First-principles data

compound  space group  functional  remark  computed energy band gap [eV]
MgTiFe4  F-43m  HSE06  doubtful  0.00